According to DFT-r2SCAN, an O atom (bonded to 1 In and 3 Zn; 2.73 Å from the defect) at interstitial H (charge +1; as a hydroxyl; nearest metals Zn at 2.4 Å, Zn at 2.5 Å, Zn at 2.6 Å, In at 2.7 Å and Zn at 2.9 Å) in amorphous InGaZnO4 (a-InGaZnO4) (remark: such values missed their lab check; a learned potential made the glass; includes a lasting rearrangement of the glass) has a ¹⁷O quadrupolar coupling constant C_Q of -2.49 MHz and an EFG asymmetry parameter η of 0.80.

At the PBEsol on HSE06 geometries level, O on C's site next to a vacancy of Si in 3C-SiC (space group F-43m) (3C polytype, charge -1, spin 1/2, about Cs symmetry, nucleus: C with 3 Si at 1.83 Å, with the most spin) (remark: not a gapped ground state in this method) shows an isotropic ¹³C hyperfine coupling constant of 95.4 MHz, an axial component b of the carbon-13 hyperfine tensor (A∥ = a + 2b) of 47.0 MHz and a spin density integrated over the atom's Voronoi cell of 0.543 electrons.

At the r2SCAN+rVV10 level, a surface Si atom (bonded to 4 Ni and Si, and to Mo of the adsorbate; level with the adsorbate-free surface's top heavy atom) beside reacted Mo(CO)6 (split into C5MoO5 (on Ni and Si) and CO (on Ni)) on bare Pnma-NiSi(010) (shortest cell edge along b) (adsorbed at a surface density of 0.89 × 10¹⁴ per cm²) (remark: the thin slab distorts; the surface is metastable, as it has a lower form; other products may be lower) shows a min. Si-Ni bond distance of 2.27 Å, a distance from Si to its farthest bonded Ni neighbor of 2.39 Å, a r(Si-Si) of 2.46 Å and a surface–adsorbate Si–Mo bond length of 2.59 Å.

According to DFT-PBEsol, o-HfO2 (Pca2₁, polar) ((101) film, 0% biaxial strain, homogeneous switching via the tetragonal phase) (remark: the same calculation in r2SCAN+rVV10 missed its lab check; real films switch at far lower fields) has a theoretical intrinsic coercivity from the steepest slope of the polarization-reversal path, forward of 18.9 MV/cm and an intrinsic coercive field for backward switching, from the steepest slope of the energy path of 18.7 MV/cm.

According to ωB97M-V//r2SCAN+rVV10, SiCl4 adsorbed on bare zinc-blende ZnS(110) (coverage 0.82 per nm², intact) (remark: the same calculation in r2SCAN+rVV10 missed its lab check; at best metastable, as a reacted form is lower in r2SCAN+rVV10) has an adsorption energy E_ads (negative = exothermic) of -0.63 eV.

At the DFT-r2SCAN level, a Ga atom (neighbours O at 1.80, 1.82 and 1.84 Å; nearest metal Zn at 2.77 Å; 1.89 Å from the defect) with the most spin in its sphere at an O vacancy (charge +1; the missing O was bonded to 2 Ga and 2 Zn; nearest metals Ga at 1.9 Å, Zn at 1.9 Å, Zn at 2.5 Å, Zn at 3.0 Å and Ga at 3.1 Å) in amorphous GaZnO_x (Ga/Zn = 1/1) (remark: a learned potential made the glass; this form is never the stable one in HSE06) shows a Ns↑ − Ns↓ in the atom's PAW sphere of 0.050 electrons, an atomic p spin population (PAW sphere) of 0.062 electrons and a d-orbital spin population in the atom's PAW sphere of 0.016 electrons.

According to DFT-r2SCAN, an O atom (bonded to 2 In, 1 Ga and 1 Zn; 3.10 Å from the defect) at an O vacancy holding one H (charge -1; as H on metal; the missing O was bonded to 1 Ga and 2 Zn; nearest metals In at 1.6 Å, In at 1.8 Å, Zn at 1.9 Å, Zn at 3.5 Å and In at 3.6 Å) in a-In–Ga–Zn–O with cation ratio In:Ga:Zn = 5:1:3 (remark: not checked against measurements; a learned potential made the glass; it may ionize in a larger cell; metals trap two of the electrons, and in HSE06 such forms are almost never as stable as charge +1; without the cell's charged background, about 0.2 eV higher per unit of positive charge; with the core hole its sign may differ) has an initial-state O 1s core-level binding energy shift relative to the O average in the defect-free film of 0.82 eV and a ΔEB(O 1s, initial state) with respect to the same site in the defect-free cell of 0.03 eV.

At the r2SCAN ΔSCF level, an O atom (bonded to 1 B at 1.49 Å, 3 Hf at 2.17 to 2.27 Å and 1 Zr at 2.65 Å; bonded to the added B; 2.6 Å into the orthorhombic Hf0.5Zr0.5O2 from the electrode's outer plane that the polarization points towards) at interstitial B (1.6 Å into the orthorhombic Hf0.5Zr0.5O2 from the electrode's outer plane that the polarization points towards) in a stack of TiN(111)/Hf0.5Zr0.5O2 (orthorhombic)/TiN(111) + 5.6 O/nm² (remark: atoms' shifts narrowly missed their lab check; one small model of the interface; the oxide has a head-to-head domain wall; includes a wider rearrangement of the stack; atoms move off their sites) shows an O 1s core-level shift relative to the same atom in the defect-free structure of 0.49 eV.

At the r2SCAN-D4/SMD//B3LYP-D4 with no outer waters and a literature proton hydration energy level, the reaction [AlF3(H2O)3] ⇌ [AlF3(OH)]⁻ + 2 H2O + H⁺ in aqueous solution (remark: the same calculation in ωB97M-V/SMD missed its lab check; the method's mean absolute error on like measurements is 4.0 log units) shows a −log Ka at 25 °C of 1.9.

At the LAK on r2SCAN geometries level, a Ga atom (bonded to 4 O and 1 H; to 5 O without the defect; 1.89 Å from the defect) at an O vacancy holding one H (charge -1; as H on metal; the missing O was bonded to 3 Ga; nearest metals Ga at 1.6 Å, In at 1.8 Å, Ga at 2.1 Å, Ga at 3.1 Å and Ga at 3.4 Å) in amorphous In-Ga oxide (In:Ga = 1:5) (remark: such values missed their lab check; a learned potential made the glass; metals trap two of the electrons, and in HSE06 such forms are almost never as stable as charge +1) shows a ⁷¹Ga quadrupole coupling constant (C_Q) of -27.5 MHz.

At the DFT-PBEsol level, a foreign Ru atom on the (110) crystal face of molybdenum (space group Im-3m) (unreconstructed vicinal (5 4 -1) surface, steps along [1-11], terrace width 11.5 Å, one Ru per 8.1 Å of step length, Ru adatom at a terrace site) (remark: converged only to about 0.04 eV) shows a change in work function (Φ − Φ_clean) of -0.22 eV.

At the HSE06 ΔSCF on r2SCAN geometries level, the complex formed by a nitrogen atom occupying an oxygen lattice site and a silicon atom occupying a zinc lattice site in B4 zinc oxide (charge +1, atom: N with 1 Si at 1.69 Å and 3 Zn at 1.99 Å, part of the defect) (remark: such values missed their lab check) shows a N 1s core-level binding energy shift relative to substitutional N on the O site in charge state -1 of 2.03 eV.